Q: What does SCAN+rVV10 give for the (110) surface of YZr2Ga (Cmcm) (8.3 Å film)?
A: The work function is 3.3 eV.

Q: What does r²SCAN give for cadmium incorporated on the indium sublattice ($\mathrm{Cd_{In}}$) in a sheet of InSbGeTe$_{4}$ (substituted fraction x = 1/4) (remark: doubtful)?
A: The work function is 5.0 eV.

Q: What does HISS give for a (1 0 0)-oriented surface of NbNi$_{2}$Si$_{2}$ (I4/mmm) (thickness t = 5.4 Å)?
A: The work function is 4.9 eV.

Q: What does r²SCAN give for a (10$\bar{1}$0) surface slab of YNi$_{2}$Ge (ca. 10 Å thick, in the ordered crystal's own setting)?
A: The work function is 3.3 eV.

Q: What does r2SCAN+SOC give for a (0 0 1)-oriented surface of BaIr$_{2}$ (P4$_{3}$32) (thickness t = 10.0 Å)?
A: The work function is 3.3 eV.

Q: What does r2SCAN+D3(BJ)+SOC give for a (1 1 0)-oriented surface of MgZrPtPd (F$\bar{4}$3m) (thickness t = 9.2 Å)?
A: The work function is 4.0 eV.

Task: estimate the r2SCAN+D3(BJ) result for a (11$\bar{2}$0)-oriented surface of Nb$_{2}$V$_{2}$CN$_{3}$ (P3m1) (thickness t = 4.3 Å).
Answer: work function 3.9 eV

Q: What does r²SCAN give for a (1 0 1)-oriented surface of TaNb$_{4}$Ge$_{3}$ (I4/mcm) (thickness t = 9.1 Å)?
A: The work function is 4.1 eV.

Task: estimate the PBEsol result for a (1 1 0)-oriented surface of B2 thorium monoantimonide (thickness t = 13.5 Å).
Answer: work function 3.6 eV

Task: estimate the HISS result for the (10-11) surface of MgNi6Ge6 (P6/mmm) (11.4 Å film).
Answer: work function 4.0 eV

Q: What does r2SCAN+D3(BJ)-ATM give for phosphorus incorporated on the selenium sublattice ($\mathrm{P_{Se}}$) in a sheet of Mg$_{2}$SeI$_{2}$ (substituted fraction x = 1/9)?
A: The work function is 6.3 eV.

Task: estimate the r²SCAN result for a (1 1 0)-oriented surface of MoCo$_{2}$Al (Fm$\bar{3}$m) (thickness t = 8.2 Å).
Answer: work function 4.8 eV

Task: estimate the PBEsol result for the (110) surface of Hf8Al (I4/mmm) (13.2 Å film).
Answer: work function 4.2 eV

Task: estimate the LDA result for a (11$\bar{2}$0)-oriented surface of BaHfP$_{2}$ (R$\bar{3}$m) (thickness t = 9.7 Å).
Answer: work function 3.6 eV

Task: estimate the r²SCAN result for a (110) surface slab of TiTe$_{4}$ (approximately 14 Å thick, with Se on the outermost Te sites).
Answer: work function 4.7 eV

Task: estimate the TM result for a (110) surface slab of W$_{2}$IrRh (thickness: approx. 8 Å).
Answer: work function 4.8 eV

Task: estimate the rMS-RPBEl result for a (1 0 0)-oriented surface of Nb$_{5}$Bi (Cmmm) (thickness t = 9.2 Å).
Answer: work function 4.2 eV

Q: What does r²SCAN give for a (10$\bar{1}$0)-oriented surface of MgCeCu$_{2}$ (P6$_{3}$/mmc) (thickness t = 3.9 Å)?
A: The work function is 2.7 eV.

Task: estimate the HSE03 result for a (1 1 0)-oriented surface of Co$_{2}$PtNi$_{2}$ (I4/mmm) (thickness t = 5.5 Å) (remark: doubtful: the run may have ended in a false, metastable or unconverged electronic or spin state).
Answer: work function 4.7 eV

Task: estimate the mBEEF result for a (0 0 1)-oriented surface of NbRhAs$_{2}$ (Pnma) (thickness t = 12.7 Å).
Answer: work function 4.7 eV

Task: estimate the mBEEF result for a (101) surface slab of Ti$_{5}$Sb$_{3}$ (approximately 7 Å thick, with Hf on the outermost Ti sites).
Answer: work function 3.9 eV

Task: estimate the r²SCAN result for a (11$\bar{2}$0)-oriented surface of Ta$_{4}$Al$_{2}$CN (P$\bar{3}$m1) (thickness t = 7.5 Å).
Answer: work function 3.8 eV

Q: What does HSE12s give for a (0 1 0)-oriented surface of PdCo$_{3}$SiGe$_{3}$ (Cm) (thickness t = 5.4 Å)?
A: The work function is 4.7 eV.

Q: What does r²SCAN give for a (0 1 0)-oriented surface of InAu$_{2}$SnBi (C2/m) (thickness t = 8.9 Å)?
A: The work function is 4.3 eV.

Task: estimate the LDA result for the (101) surface of Mg4ScZn5 (P4/mmm) (12.8 Å film).
Answer: work function 3.9 eV

Task: estimate the HSE06 result for the (110) surface of Ba4PtAg2 (C2/m) (9.0 Å film).
Answer: work function 2.4 eV

Task: estimate the r2SCAN+rVV10 result for a (1 0 0)-oriented surface of Ti$_{2}$CuH$_{2}$ (I4/mmm) (thickness t = 9.3 Å).
Answer: work function 3.9 eV

Task: estimate the PBEsol result for a (101) film of Ti3Ir2Pt (about 11 Å thick ({301} on the underlying tetragonal axes), with Rh for the outermost Ir).
Answer: work function 4.1 eV

Q: What does r²SCAN give for a (001) surface slab of EuCrO$_{3}$ (approximately 8 Å thick, with Se on the outermost O sites)?
A: The work function is 6.0 eV.

Task: estimate the HISS result for a (10$\bar{1}$0)-oriented surface of Sc$_{3}$ZnN (R$\bar{3}$c) (thickness t = 5.3 Å).
Answer: work function 3.3 eV

Q: What does HSE06 give for a (100) surface slab of MgSnP (about 9 Å thick, orientation given in the ordered crystal's axes, with indium in place of the outermost magnesium) (remark: doubtful: this k-mesh is coarse for a metal)?
A: The work function is 4.3 eV.

Task: estimate the PBEsol result for a (010) film of Ir2MnTe6 (about 8 Å thick (on the ordered crystal's own axes), with Nb for the outermost Ir).
Answer: work function 4.6 eV